First-principles data

With HSE06 on r2SCAN geometries, we obtain for Cl_C at the C core of the basal-plane 90° Shockley partial dislocation in SiC in P6_3mc (4H polytype, Burgers vector 1/3⟨1-100⟩, line along ⟨11-20⟩, glide plane (0001), core structure: glide set, with the single-period reconstruction, one defect per 12.3 Å of line) (remark: the same calculation in r2SCAN missed its lab check in Si; the clean core has a lower form, which was corrected for) a binding energy to the dislocation (positive = attractive) at a Fermi level 0.51 eV above the VBM of 1.56 eV and a binding energy to the dislocation (positive = attractive) at a Fermi level 2.61 eV above the VBM of 4.04 eV. Calculations on Ar on an interstitial site at the Shockley partial with a 90° angle between Burgers vector and dislocation line in Si in Fd-3m (Burgers vector 1/6⟨112⟩, line along ⟨110⟩, glide plane (111), core structure: glide set, with the double-period reconstruction, one defect per 15.4 Å of line) with HSE06 on r2SCAN geometries (remark: the same calculation in r2SCAN missed its lab check) yield a binding energy to the dislocation (positive = attractive) at a Fermi level 0.09 eV above the VBM of 2.75 eV and a binding energy to the dislocation (positive = attractive) at a Fermi level 0.97 eV above the VBM of 2.99 eV. With HSE06 on r2SCAN geometries, we obtain for Si on Al's site at the As core of the 90° Shockley partial in AlAs in F-43m (Burgers vector 1/6⟨112⟩, line along ⟨110⟩, glide plane (111), core structure: glide set, with the double-period reconstruction, one defect per 16.1 Å of line) (remark: the same calculation in r2SCAN missed its lab check in Si; includes the potential of a charged line, which depends on the cell) a binding energy to the dislocation (positive = attractive) at a Fermi level 0.77 eV above the VBM of 0.02 eV and a binding energy to the dislocation (positive = attractive) at a Fermi level 1.45 eV above the VBM of 1.55 eV. Calculations on substitutional Nb on the Al site at the 1/2⟨110⟩ 60° dislocation in Al in Fm-3m (Burgers vector b = 1/2⟨110⟩, ξ = ⟨110⟩, glide on (111), linear defect density of 1 per 8.5 Å) with RPBE on PBEsol geometries (remark: the same calculation in r2SCAN missed its lab check; only the best place tried, as it's hardly bound or is repelled) yield a binding energy to the dislocation (positive = attractive) of -0.02 eV. With r²SCAN, we obtain for Au_Ga at the As core of the 30° Shockley partial dislocation in GaAs in F-43m (Burgers vector 1/6⟨112⟩, line along ⟨110⟩, glide plane (111), core structure: glide set, with its core atoms paired along the line, one defect per 16.0 Å of line) (remark: this method missed its lab check in Si; includes the potential of a charged line, which depends on the cell) a defect–dislocation binding energy for q = -1, positive for attraction of 1.07 eV. Calculations on substitutional As on the N site at a mixed-type threading dislocation with b = a + c in AlN in P6_3mc (b = (1/3)⟨11-23⟩, u = [0001], gliding on (1-100), lowest-energy core of those found, linear defect density 1/(10.0 Å)) with HSE06 on r2SCAN geometries (remark: the same calculation in r2SCAN missed its lab check in Si; the core shifts or is rebuilt, so it depends on the defects' spacing; may not be converged with the cell's size) yield a binding energy to the dislocation (positive = attractive) at a Fermi level 1.35 eV above the VBM of 6.05 eV and a binding energy to the dislocation (positive = attractive) at a Fermi level 4.15 eV above the VBM of 5.32 eV. With r²SCAN, we obtain for In on Ga's site at the P core of the 90° Shockley partial in GaP in F-43m (Burgers vector 1/6⟨112⟩, line along ⟨110⟩, glide plane (111), core structure: glide set, with the double-period reconstruction, one defect per 15.4 Å of line) (remark: this method missed its lab check in Si; the core shifts or is rebuilt, so it depends on the defects' spacing) a defect–dislocation binding energy for q = 0, positive for attraction of 0.35 eV. Calculations on Mg_Al at the Sb core of the 30° Shockley partial dislocation in AlSb in F-43m (Burgers vector 1/6⟨112⟩, line along ⟨110⟩, glide plane (111), core structure: glide set, with its core atoms paired along the line, one defect per 17.5 Å of line) with r²SCAN (remark: this method missed its lab check in Si; includes the potential of a charged line, which depends on the cell) yield a binding energy to the dislocation (positive = attractive) at a Fermi level 0.14 eV above the VBM of 0.46 eV and a binding energy to the dislocation (positive = attractive) at a Fermi level 0.78 eV above the VBM of 0.46 eV. Calculations on the phosphorus vacancy in the core of the 90° P-core Shockley partial in InP in F-43m (Burgers vector 1/6⟨112⟩, line along ⟨110⟩, glide plane (111), core structure: glide set, with the double-period reconstruction, one defect per 16.7 Å of line) with r²SCAN (remark: this method missed its lab check in Si; includes the potential of a charged line, which depends on the cell; a neighbour fills the vacancy at the core or in the bulk) yield a binding energy to the dislocation (positive = attractive) for a mid-gap Fermi level, charge state -1 at the core and +1 in the bulk of 1.60 eV and a defect–dislocation binding energy for q = -1, positive for attraction of 2.08 eV. Calculations on Ge-site Ni at a perfect (undissociated) screw dislocation in Ge in Fd-3m (Burgers vector 1/2⟨110⟩, line along ⟨110⟩, core structure: glide set, reconstructed with a double period, one defect per 16.1 Å of line) with r²SCAN (remark: this method missed its lab check in Si) yield a defect–dislocation binding energy for q = 0, positive for attraction of 1.03 eV. With r2SCAN on PBEsol geometries, we obtain for Mo-site Fe at an edge dislocation with b ∥ ⟨100⟩ in Mo in Im-3m (dislocation with b = ⟨100⟩ lying along ⟨011⟩ in the (011) slip plane, defect–image distance 8.9 Å along the line) (remark: this method missed its lab check in other metals; relaxed with another moment than this method's) a binding energy to the dislocation (positive = attractive) of 1.20 eV.